Relaxed structures from a DFT study of Ti substituting for Mo at the coincidence interface of tetragonal MoSi2(110) with β-Si3N4(0001)

They can include metastable forms and reference structures, such as a clean host or a free molecule. Learned potentials proposed many of the starting structures, and made any amorphous part.

A periodic cell (Mo17N32Si60Ti), relaxed in r2SCAN with the first 23 atoms held:
110
Lattice="6.7653 3.9183 0 -6.7868 3.9183 0 -1.0811 -1.0037 25.6823" pbc="T T T"
Si 0.941 5.972 0.062
Si -1.413 4.756 0.24
Mo -3.772 3.502 0.374
Si 0.759 0.897 0.512
Mo 5.305 3.437 0.501
Si 3.086 4.744 0.546
Mo 0.748 3.453 0.586
N -0.237 2.461 22.421
N 4.633 2.502 22.407
N -4.623 2.764 22.398
Si 1.504 2.248 22.485
Si 3.913 4.116 22.478
Si 1.093 5.274 22.542
N 2.167 3.876 22.606
N -2.298 1.153 23.783
N 2.047 1.276 23.806
Si -4.085 3.576 23.821
Si -1.153 2.476 23.9
N -2.33 3.887 23.904
Si -1.728 5.633 23.895
N 0.05 5.395 23.954
Si -2.576 1.001 25.525
Si 1.743 1.267 25.553
Si -0.359 0.151 2.64
Si -4.856 2.784 2.632
Si 4.176 2.753 2.643
Si -2.618 4.076 2.553
Mo -2.604 1.478 2.723
Mo 1.92 1.454 2.713
Si -0.356 2.762 2.693
Si 1.919 4.071 2.688
Mo -0.35 5.384 2.687
Si 0.821 0.795 4.885
Si -1.455 2.094 4.932
Si 3.063 2.096 4.909
Mo -3.711 3.412 4.928
Mo 0.803 3.4 4.941
Mo 5.325 3.394 4.935
Si -1.446 4.708 4.869
Si 3.072 4.716 4.9
Si 0.792 6.003 4.886
Si -4.809 2.734 7.139
Si -0.301 0.11 7.179
Mo -2.555 1.417 7.151
Mo 1.949 1.451 7.179
Si -0.288 2.738 7.178
Si 4.225 2.733 7.154
Si -2.569 4.031 7.165
Si 1.943 4.032 7.201
Mo -0.29 5.324 7.166
Mo -3.64 3.363 9.348
Si 0.871 0.707 9.411
Si -1.417 2.035 9.397
Si 3.145 2.039 9.413
Mo 5.383 3.355 9.37
Si -1.443 4.698 9.394
Si 3.133 4.673 9.429
Si 0.853 6.019 9.412
Ti 0.827 3.368 9.687
Mo 1.971 1.408 11.516
Mo -0.17 5.228 11.527
Si -0.235 0.01 11.591
Mo -2.54 1.337 11.564
Si -2.509 3.949 11.584
Si 2.153 3.937 11.969
Si 4.369 2.497 12.136
Si -0.427 2.49 12.205
Si -4.653 2.883 12.231
Si 1.485 2.202 13.892
N 4.5 2.64 13.918
N 2.086 3.934 13.859
Si 3.905 4.301 13.899
Si 0.872 5.299 13.913
N -0.241 2.512 13.953
N -4.83 2.758 13.978
N -2.444 3.929 15.14
N 1.926 1.386 15.348
Si -1.344 2.554 15.279
Si -4.189 3.681 15.271
Si -1.785 5.563 15.253
N -2.382 1.137 15.37
N -0.043 5.319 15.373
Si 1.401 2.29 16.74
N -0.358 2.491 16.731
N 4.582 2.495 16.73
N -4.688 2.855 16.732
N 2.106 3.919 16.691
Si 3.869 4.118 16.747
Si 1.04 5.338 16.747
Si -4.165 3.714 18.148
N -2.402 3.905 18.132
Si -1.688 5.529 18.15
N -2.37 1.031 18.182
N 1.891 1.413 18.166
Si -1.346 2.478 18.162
N 0.076 5.347 18.196
Si 1.426 2.273 19.607
N -0.337 2.453 19.589
N 4.639 2.468 19.595
N -4.656 2.851 19.582
N 2.141 3.894 19.628
Si 3.905 4.084 19.61
Si 1.087 5.321 19.626
N -2.344 1.026 21.026
N 1.945 1.392 21.022
Si -1.304 2.459 21.036
Si -4.125 3.69 21.006
Si -1.65 5.51 21.022
N -2.363 3.886 21.068
N 0.108 5.317 21.074

A periodic cell (Mo17N32Si60Ti), relaxed in r2SCAN with the first 23 atoms held:
110
Lattice="6.7653 3.9183 0 -6.7868 3.9183 0 -1.0811 -1.0037 25.6823" pbc="T T T"
Si 0.941 5.972 0.062
Si -1.413 4.756 0.24
Mo -3.772 3.502 0.374
Si 0.759 0.897 0.512
Mo 5.305 3.437 0.501
Si 3.086 4.744 0.546
Mo 0.748 3.453 0.586
N -0.237 2.461 22.421
N 4.633 2.502 22.407
N -4.623 2.764 22.398
Si 1.504 2.248 22.485
Si 3.913 4.116 22.478
Si 1.093 5.274 22.542
N 2.167 3.876 22.606
N -2.298 1.153 23.783
N 2.047 1.276 23.806
Si -4.085 3.576 23.821
Si -1.153 2.476 23.9
N -2.33 3.887 23.904
Si -1.728 5.633 23.895
N 0.05 5.395 23.954
Si -2.576 1.001 25.525
Si 1.743 1.267 25.553
Si -0.372 0.165 2.647
Si -4.871 2.795 2.642
Si -2.632 4.088 2.565
Mo -2.621 1.493 2.73
Mo 1.904 1.468 2.729
Si -0.371 2.78 2.697
Si 4.162 2.768 2.651
Si 1.902 4.088 2.696
Mo -0.363 5.393 2.707
Si 0.799 0.816 4.905
Si -1.477 2.121 4.938
Si 3.043 2.117 4.934
Mo 5.296 3.425 4.944
Si -1.475 4.744 4.896
Si 3.046 4.737 4.907
Si 0.76 6.037 4.912
Mo -3.728 3.425 4.951
Mo 0.775 3.434 4.966
Si -0.335 0.15 7.181
Mo -2.579 1.438 7.188
Mo 1.927 1.453 7.164
Si -4.849 2.762 7.181
Si -0.319 2.774 7.196
Si 4.192 2.774 7.186
Si -2.599 4.066 7.2
Si 1.909 4.062 7.211
Mo -0.35 5.403 7.216
Si 0.824 0.778 9.422
Si -1.435 2.121 9.414
Si 3.069 2.078 9.404
Mo -3.693 3.392 9.389
Mo 0.814 3.396 9.418
Si 3.019 4.733 9.437
Ti 5.29 3.395 9.539
Si -1.414 4.675 9.493
Si 0.825 5.973 9.558
Mo -2.534 1.323 11.524
Mo 1.969 1.411 11.536
Si -2.582 3.934 11.619
Si -0.196 0.172 11.651
Mo -0.324 5.392 11.735
Si 1.989 3.985 11.872
Si 4.158 2.497 12.001
Si -0.403 2.635 12.204
Si -4.758 2.89 12.216
N 4.723 2.564 13.758
Si 4.011 4.232 13.83
Si 1.534 2.169 13.874
N 2.186 3.878 13.858
N -0.188 2.511 13.959
N -4.755 2.713 13.976
Si 1.006 5.224 13.957
N -2.389 3.888 15.128
Si -1.698 5.509 15.201
N -2.311 1.067 15.322
N 1.98 1.359 15.34
Si -1.291 2.508 15.269
Si -4.135 3.656 15.266
N 0.032 5.27 15.373
Si 1.443 2.26 16.732
N -0.318 2.454 16.728
N 4.634 2.458 16.674
N -4.638 2.828 16.729
N 2.153 3.888 16.69
Si 3.918 4.081 16.715
Si 1.093 5.308 16.759
Si -4.131 3.694 18.148
N -2.368 3.883 18.121
Si -1.657 5.507 18.125
N -2.338 1.002 18.156
N 1.925 1.393 18.166
Si -1.315 2.452 18.152
N 0.107 5.33 18.19
Si 1.446 2.26 19.603
N -0.318 2.436 19.586
N 4.658 2.453 19.57
N -4.634 2.838 19.581
N 2.158 3.882 19.623
Si 3.923 4.07 19.595
Si 1.106 5.31 19.628
N -2.335 1.016 21.016
N 1.955 1.387 21.024
Si -1.296 2.451 21.03
Si -4.115 3.684 21.007
Si -1.644 5.508 21.016
N -2.353 3.881 21.062
N 0.115 5.314 21.069

A periodic cell (Mo17N32Si60Ti), relaxed in r2SCAN with the first 23 atoms held:
110
Lattice="6.7653 3.9183 0 -6.7868 3.9183 0 -1.0811 -1.0037 25.6823" pbc="T T T"
Si 0.941 5.972 0.062
Si -1.413 4.756 0.24
Mo -3.772 3.502 0.374
Si 0.759 0.897 0.512
Mo 5.305 3.437 0.501
Si 3.086 4.744 0.546
Mo 0.748 3.453 0.586
N -0.237 2.461 22.421
N 4.633 2.502 22.407
N -4.623 2.764 22.398
Si 1.504 2.248 22.485
Si 3.913 4.116 22.478
Si 1.093 5.274 22.542
N 2.167 3.876 22.606
N -2.298 1.153 23.783
N 2.047 1.276 23.806
Si -4.085 3.576 23.821
Si -1.153 2.476 23.9
N -2.33 3.887 23.904
Si -1.728 5.633 23.895
N 0.05 5.395 23.954
Si -2.576 1.001 25.525
Si 1.743 1.267 25.553
Si -4.886 2.808 2.646
Si -2.644 4.1 2.567
Si -0.387 0.177 2.651
Mo -2.635 1.502 2.738
Mo 1.889 1.479 2.731
Si -0.385 2.791 2.7
Si 4.149 2.782 2.655
Si 1.888 4.099 2.7
Mo -0.379 5.405 2.72
Si 0.773 0.834 4.905
Si 3.019 2.138 4.931
Mo -3.758 3.449 4.948
Si -1.495 4.761 4.908
Si 3.017 4.769 4.919
Si 0.739 6.053 4.931
Si -1.508 2.147 4.952
Mo 0.759 3.439 4.976
Mo 5.266 3.458 4.964
Si -0.376 0.167 7.213
Mo -2.633 1.503 7.225
Mo 1.903 1.474 7.194
Si -4.881 2.8 7.198
Si -0.359 2.799 7.207
Si 4.162 2.805 7.186
Si -2.635 4.103 7.186
Si 1.874 4.1 7.229
Mo -0.378 5.41 7.184
Si 0.745 0.84 9.416
Si 3.029 2.175 9.397
Mo 0.756 3.442 9.422
Si -1.479 2.118 9.49
Ti -3.784 3.424 9.508
Mo 5.276 3.43 9.453
Si -1.461 4.736 9.482
Si 3.013 4.721 9.514
Si 0.739 6.02 9.519
Mo 1.94 1.448 11.502
Si -0.383 0.309 11.602
Mo -2.655 1.459 11.638
Si -2.53 4.054 11.606
Mo -0.315 5.422 11.748
Si 1.942 3.944 11.828
Si 4.175 2.598 11.952
Si -5.082 3.075 12.245
Si -0.457 2.774 12.261
N 4.725 2.573 13.758
Si 1.546 2.151 13.856
N -4.601 2.671 13.891
N 2.204 3.862 13.87
Si 4.019 4.207 13.862
Si 1.055 5.209 13.914
N -0.165 2.49 13.982
N -2.334 3.892 15.13
Si -4.07 3.65 15.248
Si -1.655 5.521 15.183
N -2.292 1.065 15.336
N 1.999 1.331 15.322
Si -1.259 2.496 15.283
N 0.087 5.315 15.335
Si 1.47 2.243 16.723
N -0.29 2.445 16.737
N -4.593 2.815 16.704
N 2.178 3.872 16.685
Si 3.942 4.07 16.722
Si 1.126 5.303 16.741
N -2.122 6.37 16.666
Si -4.105 3.684 18.138
N -2.344 3.875 18.118
Si -1.633 5.5 18.118
N -2.319 0.995 18.159
N 1.946 1.38 18.161
Si -1.293 2.443 18.156
N 0.133 5.328 18.171
Si 1.461 2.251 19.599
N -0.303 2.429 19.588
N 4.674 2.447 19.563
N -4.618 2.832 19.573
N 2.172 3.874 19.618
Si 3.937 4.063 19.595
Si 1.12 5.304 19.621
N -2.329 1.013 21.015
N 1.961 1.383 21.024
Si -1.289 2.448 21.029
Si -4.108 3.68 21.006
Si -1.637 5.505 21.015
N -2.346 3.877 21.058
N 0.123 5.311 21.061

A periodic cell (Mo17N32Si60Ti), relaxed in r2SCAN with the first 23 atoms held:
110
Lattice="6.7653 3.9183 0 -6.7868 3.9183 0 -1.0811 -1.0037 25.6823" pbc="T T T"
Si 0.941 5.972 0.062
Si -1.413 4.756 0.24
Mo -3.772 3.502 0.374
Si 0.759 0.897 0.512
Mo 5.305 3.437 0.501
Si 3.086 4.744 0.546
Mo 0.748 3.453 0.586
N -0.237 2.461 22.421
N 4.633 2.502 22.407
N -4.623 2.764 22.398
Si 1.504 2.248 22.485
Si 3.913 4.116 22.478
Si 1.093 5.274 22.542
N 2.167 3.876 22.606
N -2.298 1.153 23.783
N 2.047 1.276 23.806
Si -4.085 3.576 23.821
Si -1.153 2.476 23.9
N -2.33 3.887 23.904
Si -1.728 5.633 23.895
N 0.05 5.395 23.954
Si -2.576 1.001 25.525
Si 1.743 1.267 25.553
Si -4.883 2.813 2.649
Si -2.642 4.106 2.568
Si -0.383 0.183 2.652
Mo -2.632 1.508 2.738
Mo 1.893 1.484 2.731
Si -0.382 2.798 2.705
Si 4.151 2.787 2.659
Si 1.89 4.105 2.702
Mo -0.376 5.411 2.715
Si 0.776 0.847 4.912
Si 3.021 2.149 4.936
Si -1.492 4.77 4.91
Si 3.023 4.774 4.924
Si 0.742 6.064 4.925
Si -1.5 2.154 4.956
Mo -3.752 3.46 4.954
Mo 0.759 3.457 4.971
Mo 5.276 3.46 4.955
Si -0.37 0.187 7.214
Mo -2.618 1.5 7.202
Mo 1.904 1.501 7.186
Si -4.879 2.81 7.189
Si -0.354 2.815 7.215
Si 4.163 2.822 7.182
Si -2.633 4.109 7.212
Si 1.88 4.114 7.238
Mo -0.372 5.431 7.198
Si 0.776 0.842 9.416
Si 3.045 2.173 9.405
Mo -3.741 3.455 9.431
Mo 0.748 3.478 9.44
Si -1.51 2.157 9.486
Mo 5.268 3.476 9.456
Si -1.467 4.783 9.476
Si 3.022 4.79 9.503
Si 0.752 6.072 9.552
Mo 1.902 1.537 11.498
Si -0.389 0.361 11.588
Si -2.631 4.128 11.591
Si 1.903 4.021 11.734
Ti -2.675 1.566 11.807
Mo -0.331 5.464 11.751
Si 4.152 2.628 11.954
Si -0.367 2.845 12.147
Si -5.092 3.15 12.221
Si 1.486 2.162 13.84
N 4.713 2.529 13.765
N -4.586 2.662 13.846
N -0.255 2.473 13.908
N 2.161 3.843 13.949
Si 3.954 4.122 13.925
Si 1.052 5.204 13.898
N -2.36 3.879 15.14
Si -4.096 3.644 15.232
Si -1.661 5.496 15.191
N 1.946 1.315 15.297
Si -1.295 2.477 15.263
N 0.082 5.309 15.327
N -2.314 1.039 15.353
Si 1.448 2.228 16.713
N -0.31 2.436 16.713
N -4.608 2.804 16.691
N 2.163 3.854 16.708
Si 3.925 4.052 16.742
Si 1.114 5.288 16.738
N -2.138 6.351 16.67
Si -1.303 2.436 18.147
Si -4.116 3.672 18.129
N -2.355 3.864 18.117
Si -1.643 5.487 18.122
N -2.326 0.986 18.165
N 1.93 1.366 18.151
N 0.123 5.317 18.171
Si 1.456 2.243 19.593
N -0.308 2.425 19.579
N 4.667 2.439 19.566
N -4.625 2.824 19.569
N 2.167 3.866 19.622
Si 3.931 4.056 19.601
Si 1.114 5.295 19.62
N -2.33 1.01 21.016
N 1.957 1.379 21.021
Si -1.289 2.445 21.026
Si -4.112 3.676 21.002
Si -1.64 5.501 21.017
N -2.349 3.873 21.057
N 0.121 5.308 21.062

A periodic cell (Mo17N32Si60Ti), relaxed in r2SCAN with the first 23 atoms held:
110
Lattice="6.7653 3.9183 0 -6.7868 3.9183 0 -1.0811 -1.0037 25.6823" pbc="T T T"
Si 0.941 5.972 0.062
Si -1.413 4.756 0.24
Mo -3.772 3.502 0.374
Si 0.759 0.897 0.512
Mo 5.305 3.437 0.501
Si 3.086 4.744 0.546
Mo 0.748 3.453 0.586
N -0.237 2.461 22.421
N 4.633 2.502 22.407
N -4.623 2.764 22.398
Si 1.504 2.248 22.485
Si 3.913 4.116 22.478
Si 1.093 5.274 22.542
N 2.167 3.876 22.606
N -2.298 1.153 23.783
N 2.047 1.276 23.806
Si -4.085 3.576 23.821
Si -1.153 2.476 23.9
N -2.33 3.887 23.904
Si -1.728 5.633 23.895
N 0.05 5.395 23.954
Si -2.576 1.001 25.525
Si 1.743 1.267 25.553
Si -0.423 0.21 2.647
Si -4.923 2.839 2.64
Si 4.109 2.814 2.645
Si -2.68 4.128 2.566
Mo -2.674 1.532 2.738
Mo 1.852 1.508 2.728
Si -0.426 2.824 2.688
Si 1.85 4.134 2.698
Mo -0.418 5.434 2.708
Si 0.705 0.894 4.891
Si -1.576 2.199 4.943
Si 2.948 2.195 4.924
Mo 5.203 3.503 4.943
Si -1.565 4.816 4.892
Si 2.955 4.823 4.913
Si 0.67 6.109 4.914
Mo -3.826 3.505 4.951
Mo 0.686 3.502 4.958
Si -0.463 0.254 7.166
Mo -2.712 1.558 7.205
Mo 1.793 1.571 7.173
Si -4.975 2.876 7.178
Si -0.466 2.883 7.176
Si 4.072 2.887 7.155
Si -2.736 4.168 7.21
Si 1.774 4.185 7.21
Mo -0.476 5.499 7.188
Si 2.895 2.219 9.329
Si 0.64 0.948 9.394
Mo -3.881 3.537 9.437
Mo 5.169 3.538 9.447
Mo 0.626 3.58 9.405
Si -1.625 2.25 9.513
Si -1.587 4.865 9.491
Si 2.886 4.893 9.479
Si 0.611 6.141 9.501
Si 3.768 3.017 11.45
Mo 1.785 1.607 11.482
Si -0.467 0.39 11.569
Si -2.745 4.212 11.577
Si 1.579 4.174 11.649
Mo -2.797 1.565 11.716
Si -5.017 3.14 12.129
Ti -0.673 5.667 12.094
Si -0.494 2.726 12.287
N -4.476 2.648 13.787
N -1.694 6.406 13.78
Si 1.62 2.183 13.869
Si 4.199 4.013 13.852
N -0.101 2.553 13.994
Si 1.351 5.089 13.984
N 2.434 3.755 14.102
Si -3.982 3.623 15.23
N -2.243 3.859 15.168
Si -1.469 5.463 15.23
N -2.15 0.984 15.307
N 2.04 1.274 15.307
Si -1.184 2.453 15.303
N 0.274 5.22 15.338
Si 1.553 2.195 16.734
N -4.491 2.767 16.692
Si 4.053 4.019 16.716
N -1.997 6.323 16.674
N -0.206 2.415 16.75
N 2.293 3.809 16.768
Si 1.25 5.238 16.779
Si -4.029 3.645 18.142
N -2.27 3.842 18.133
Si -1.554 5.464 18.137
N -2.241 0.965 18.154
N 2.01 1.333 18.173
Si -1.221 2.413 18.161
N 0.211 5.29 18.178
Si 1.51 2.225 19.604
N -0.253 2.409 19.6
N -4.566 2.803 19.577
N 2.221 3.848 19.637
Si 3.984 4.043 19.59
Si 1.171 5.277 19.639
N -2.065 6.345 19.56
N -2.305 1.003 21.012
N 1.986 1.368 21.035
Si -1.267 2.437 21.025
Si -4.083 3.668 21.011
Si -1.618 5.497 21.022
N -2.323 3.868 21.061
N 0.143 5.301 21.059

A periodic cell (Mo17N32Si60Ti), relaxed in r2SCAN with the first 23 atoms held:
110
Lattice="6.7653 3.9183 0 -6.7868 3.9183 0 -1.0811 -1.0037 25.6823" pbc="T T T"
Si 0.941 5.972 0.062
Si -1.413 4.756 0.24
Mo -3.772 3.502 0.374
Si 0.759 0.897 0.512
Mo 5.305 3.437 0.501
Si 3.086 4.744 0.546
Mo 0.748 3.453 0.586
N -0.237 2.461 22.421
N 4.633 2.502 22.407
N -4.623 2.764 22.398
Si 1.504 2.248 22.485
Si 3.913 4.116 22.478
Si 1.093 5.274 22.542
N 2.167 3.876 22.606
N -2.298 1.153 23.783
N 2.047 1.276 23.806
Si -4.085 3.576 23.821
Si -1.153 2.476 23.9
N -2.33 3.887 23.904
Si -1.728 5.633 23.895
N 0.05 5.395 23.954
Si -2.576 1.001 25.525
Si 1.743 1.267 25.553
Si -2.598 4.07 2.545
Si -0.338 0.142 2.63
Si 4.197 2.744 2.639
Si -4.838 2.775 2.626
Mo 1.941 1.449 2.7
Mo -2.582 1.474 2.709
Si -0.338 2.753 2.688
Si 1.939 4.064 2.681
Mo -0.328 5.376 2.679
Si 0.854 0.774 4.861
Si -1.419 2.082 4.92
Si 3.103 2.079 4.889
Mo -3.673 3.392 4.905
Mo 0.839 3.385 4.927
Mo 5.359 3.387 4.914
Si -1.41 4.695 4.862
Si 3.107 4.703 4.885
Si 0.825 5.991 4.879
Mo -2.506 1.406 7.148
Mo 2.008 1.405 7.115
Si -4.766 2.708 7.127
Si 4.29 2.723 7.118
Si -2.519 4.01 7.146
Mo -0.247 5.318 7.139
Si -0.254 0.091 7.18
Si -0.238 2.713 7.167
Si 1.999 4.013 7.17
Si 3.183 2.029 9.235
Mo -3.601 3.349 9.342
Si 0.954 0.746 9.389
Si -1.347 2.026 9.418
Mo 0.939 3.315 9.383
Mo 5.439 3.329 9.373
Si -1.346 4.634 9.402
Si 3.167 4.646 9.44
Si 0.915 5.941 9.415
Si -0.073 0.119 11.505
Mo -0.229 5.291 11.544
Mo -2.491 1.226 11.584
Ti 2.209 1.498 11.556
Si -2.482 3.881 11.576
Si 1.942 4.192 11.879
Si -4.572 2.787 12.168
Si -0.539 2.725 12.255
Si 4.846 2.777 12.411
N 1.955 4.003 13.85
Si 1.387 2.267 13.925
N -4.908 2.804 13.918
Si 3.724 4.327 13.948
Si 0.72 5.368 13.886
N -0.335 2.488 13.98
N 4.322 2.655 14.051
Si -4.27 3.697 15.25
N -2.519 3.933 15.163
Si -1.427 2.549 15.303
Si -1.877 5.562 15.328
N -2.49 1.156 15.398
N 1.852 1.408 15.352
N -0.128 5.367 15.388
N -0.425 2.491 16.742
N -4.757 2.871 16.719
N 2.033 3.927 16.7
Si 0.973 5.353 16.748
Si 1.334 2.297 16.753
N 4.505 2.501 16.79
Si 3.796 4.126 16.778
Si -4.214 3.719 18.141
N -2.45 3.91 18.145
N -2.421 1.039 18.201
N 1.842 1.415 18.167
Si -1.396 2.483 18.181
N 0.03 5.352 18.21
Si -1.734 5.532 18.184
Si 1.396 2.274 19.612
N -0.366 2.457 19.592
N 4.61 2.471 19.622
N -4.687 2.853 19.579
N 2.112 3.893 19.634
Si 3.874 4.085 19.628
Si 1.06 5.321 19.628
N -2.359 1.031 21.032
N 1.93 1.391 21.019
Si -1.318 2.461 21.046
Si -4.139 3.689 21.002
Si -1.661 5.507 21.033
N -2.377 3.886 21.071
N 0.095 5.315 21.081

A slab (Mo17N32Si60Ti), relaxed in r2SCAN with the first 23 atoms held:
110
Lattice="6.7653 3.9183 0 -6.7868 3.9183 0 0 0 36.77" pbc="T T F"
N -0.237 2.461 15.292
N -4.623 2.764 15.269
Si 3.913 4.116 15.349
N -2.154 6.42 15.278
Si 1.504 2.248 15.356
Si 1.093 5.274 15.412
N 2.167 3.876 15.477
N 2.047 1.276 16.677
Si -4.085 3.576 16.692
N 4.467 5.071 16.654
Si -1.153 2.476 16.771
N -2.33 3.887 16.775
N 0.05 5.395 16.824
Si -1.728 5.633 16.766
Si 1.743 1.267 18.424
Si 4.189 4.919 18.395
Si -0.14 4.968 18.615
Si -2.494 3.752 18.793
Mo 1.912 6.416 18.927
Mo -0.333 2.449 19.139
Si 2.005 3.74 19.099
Si 6.443 3.812 19.066
Mo -2.563 6.351 19.054
N 2.17 3.866 6.499
N -0.301 2.463 6.7
N -4.592 2.794 6.7
N -2.16 6.348 6.704
Si 1.283 2.416 6.936
Si 3.869 3.821 6.937
Si 1.354 5.357 6.943
Si -1.312 2.446 8.046
Si -4.104 3.681 8.045
Si -1.638 5.479 8.049
N 1.977 1.416 8.138
N -2.352 3.869 8.074
N 4.381 4.925 8.138
N 0.143 5.255 8.147
N 2.169 3.866 9.544
Si 1.424 2.24 9.605
N -0.336 2.396 9.564
N -4.633 2.862 9.564
Si 3.951 4.034 9.605
Si 1.13 5.324 9.615
N -2.081 6.352 9.566
N 1.94 1.386 11.025
Si -1.309 2.441 11.002
Si -4.111 3.686 10.998
N -2.352 3.87 11.018
N 4.431 4.909 11.023
N 0.135 5.306 11.041
Si -1.632 5.486 11.004
N -0.31 2.424 12.444
N -4.625 2.833 12.441
N -2.109 6.363 12.444
Si 1.453 2.251 12.467
N 2.172 3.87 12.489
Si 3.936 4.058 12.466
Si 1.123 5.3 12.491
N 1.958 1.383 13.893
Si -1.289 2.448 13.892
Si -4.109 3.679 13.872
N -2.347 3.876 13.938
N 4.435 4.931 13.885
N 0.124 5.306 13.933
Si -1.637 5.502 13.889
Si -3.727 3.094 21.123
Si 5.297 3.089 21.206
Si -3.718 5.695 21.208
Si 0.799 5.722 21.2
Mo 0.807 0.473 21.291
Si -1.466 1.787 21.252
Si 0.805 3.094 21.254
Mo -1.46 4.399 21.273
Mo 3.048 4.416 21.296
Si 1.934 1.133 23.495
Mo -0.325 2.44 23.531
Mo 4.19 2.442 23.522
Si -2.577 3.757 23.453
Si 1.943 3.759 23.471
Si 6.46 3.753 23.466
Si -0.344 5.049 23.475
Si 4.179 5.053 23.507
Mo 1.926 6.366 23.515
Si -3.717 3.092 25.741
Si 5.317 3.093 25.75
Si 0.807 5.712 25.743
Mo 0.816 0.479 25.772
Si -1.446 1.793 25.758
Si 3.075 1.796 25.751
Si 0.805 3.097 25.757
Mo -1.459 4.409 25.769
Mo 3.061 4.402 25.766
Si 1.926 1.131 28.029
Mo -0.321 2.443 27.991
Mo 4.192 2.45 28.023
Si -2.569 3.754 28.029
Si 6.463 3.759 28.034
Si -0.341 5.045 28.03
Si 4.161 5.039 28.046
Mo 1.931 6.354 28.021
Si 1.962 3.767 28.05
Mo 0.803 0.507 30.186
Si -1.435 1.793 30.195
Si 0.791 3.092 30.197
Mo -1.446 4.378 30.186
Si -3.763 3.13 30.273
Si -3.667 5.675 30.273
Si 0.797 5.771 30.279
Si -1.462 6.951 30.283
Ti 3.061 4.403 30.41

A slab (Mo17N32Si60Ti), relaxed in r2SCAN with the first 23 atoms held:
110
Lattice="6.7653 3.9183 0 -6.7868 3.9183 0 0 0 36.77" pbc="T T F"
N -0.237 2.461 15.292
N -4.623 2.764 15.269
Si 3.913 4.116 15.349
N -2.154 6.42 15.278
Si 1.504 2.248 15.356
Si 1.093 5.274 15.412
N 2.167 3.876 15.477
N 2.047 1.276 16.677
Si -4.085 3.576 16.692
N 4.467 5.071 16.654
Si -1.153 2.476 16.771
N -2.33 3.887 16.775
N 0.05 5.395 16.824
Si -1.728 5.633 16.766
Si 1.743 1.267 18.424
Si 4.189 4.919 18.395
Si -0.14 4.968 18.615
Si -2.494 3.752 18.793
Mo 1.912 6.416 18.927
Mo -0.333 2.449 19.139
Si 2.005 3.74 19.099
Si 6.443 3.812 19.066
Mo -2.563 6.351 19.054
N 2.169 3.866 6.499
N -0.301 2.463 6.7
N -4.593 2.794 6.7
N -2.16 6.349 6.704
Si 1.283 2.416 6.936
Si 3.868 3.822 6.936
Si 1.353 5.357 6.942
Si -1.312 2.446 8.046
Si -4.104 3.681 8.044
Si -1.639 5.48 8.048
N 1.977 1.416 8.138
N -2.352 3.869 8.073
N 4.381 4.925 8.138
N 0.142 5.256 8.146
N 2.169 3.867 9.544
Si 1.424 2.24 9.604
N -0.336 2.397 9.563
N -4.633 2.862 9.564
Si 3.951 4.034 9.604
Si 1.13 5.324 9.615
N -2.081 6.352 9.566
N 1.94 1.386 11.025
Si -1.308 2.441 11.002
Si -4.111 3.687 10.998
N -2.352 3.87 11.018
N 4.431 4.909 11.022
N 0.136 5.307 11.041
Si -1.631 5.486 11.004
N -0.31 2.424 12.444
N -4.625 2.834 12.44
N -2.108 6.364 12.444
Si 1.454 2.251 12.467
N 2.172 3.87 12.489
Si 3.937 4.058 12.466
Si 1.123 5.301 12.49
N 1.959 1.383 13.893
Si -1.289 2.448 13.892
Si -4.109 3.679 13.872
N -2.347 3.876 13.938
N 4.435 4.931 13.885
N 0.124 5.306 13.933
Si -1.637 5.502 13.889
Si -3.728 3.094 21.124
Si 5.296 3.089 21.207
Si -3.717 5.696 21.21
Si 0.8 5.723 21.201
Mo 0.808 0.472 21.288
Si -1.467 1.787 21.254
Si 0.806 3.096 21.255
Mo -1.461 4.402 21.271
Mo 3.047 4.416 21.3
Si 1.933 1.139 23.494
Mo -0.325 2.441 23.524
Mo 4.194 2.44 23.529
Si -2.575 3.754 23.451
Si 1.943 3.76 23.482
Si 6.457 3.758 23.465
Si -0.341 5.047 23.474
Si 4.18 5.056 23.519
Mo 1.924 6.371 23.522
Si -3.718 3.095 25.749
Mo 0.808 0.493 25.773
Si -1.441 1.798 25.764
Si 3.074 1.796 25.759
Si 0.798 3.095 25.763
Si 5.317 3.095 25.758
Mo -1.453 4.398 25.769
Mo 3.059 4.404 25.768
Si 0.804 5.714 25.751
Mo 4.195 2.443 28.014
Si -2.584 3.768 28.037
Si 1.938 3.754 28.047
Si -4.85 5.039 28.038
Si -0.347 5.063 28.035
Si 4.18 5.054 28.044
Mo 1.923 6.364 28.012
Si -0.321 7.662 28.04
Ti -0.324 2.445 28.061
Mo 0.803 0.5 30.191
Mo -1.45 4.388 30.189
Mo 3.059 4.404 30.215
Si -1.44 1.805 30.348
Si 3.093 1.813 30.284
Si -3.741 3.076 30.283
Si 5.295 3.073 30.286
Si 0.822 5.734 30.282
Si 0.792 3.083 30.351
